scheelite-type TcKO₄, Ba dopant on a K site (BaK), in the growth that favours it most by r2SCAN with HSE06 band edges (remark: further charges may be stable; Its formation energy is below zero at every Fermi level, so either the crystal takes up this defect in bulk, or a competing phase that would limit it isn't listed) => E_form at the VBM (q = 0) -0.59 eV
monoclinic La₅O₂NS₄ (C2/m), C dopant on an O site (CO), site 4i at 0.5 0 0.09, in the growth that favours it most by r2SCAN with HSE06 band edges (remark: further charges may be stable) => E_form at the VBM (q = +3) 0.78 eV
single-layer molybdenum diselenide/aluminum(110) by r2SCAN+rVV10 => VL shift on addition of the two-dimensional layer 0.362 eV
Bi2Te3 on ZrNI by r2SCAN+rVV10 with HSE06 band edges => electron barrier from ZrNI into Bi₂Te₃ -0.891 eV
orthorhombic In₄Se₃ (Pnnm), electrons by r2SCAN + spin-orbit coupling (remark: The undoped crystal's own electrons and holes change the coefficient by 10 μV/K or more up to 10¹⁸ per cm³ at 600 K and up to 10¹⁹ at 900 K, and the second set's often at heavier doping and lower temperature too. Those values hang on the gap, and on giving electrons and holes the same relaxation time. r2SCAN usually makes a gap too narrow. HSE06 gives these bands a gap of 0.59 eV) => max. power factor/τ (T = 300 K) 5.5 ×10¹⁰ W/(m K² s), max. power factor/τ (T = 600 K) 18 ×10¹⁰ W/(m K² s), max. power factor/τ (T = 900 K) 34 ×10¹⁰ W/(m K² s)
CaMnTi(PO4)3 (Cc), at 300 K by r2SCAN+U => frequency at which the normalised accumulated lattice thermal conductivity reaches 50% 73 1/cm, frequency at which the normalised accumulated lattice thermal conductivity reaches 90% 294 1/cm
monoclinic NpTmTl₂Se₄ (P2/m) by r2SCAN+rVV10 (remark: 4f levels left out) => calculated band gap in the presence of spin-orbit coupling 0.83 eV
TaRhIr2 (P4/mmm), 193Ir Mössbauer spectrum by r2SCAN => iridium quadrupole splitting Δ 0.73 mm/s, main component Vzz of the EFG tensor at Ir 4.47 ×10²¹ V/m², electric field gradient asymmetry η at the iridium nucleus 0.63
cubic TcThBa₂O₆ (Fm3̄m) by r2SCAN + spin-orbit coupling => magneto-crystalline anisotropy energy density K_MCA 0.016 MJ/m³, anisotropy energy E_ani 0.016 meV per magnetic atom
BiOBr on Bi2Te3 by r2SCAN+rVV10 => dipole-induced potential step at the interface -0.043 eV
cubic Sc₃YO₆ (Ia3̄), Mg dopant on a Sc site (MgSc), in the growth that favours it most by r2SCAN with HSE06 band edges => midgap formation energy 0.12 eV
a-Ta-Bi-O (cation ratio Ta:Bi = 78:22) by r2SCAN (remark: a learned potential made the glass) => DC dielectric constant 23.698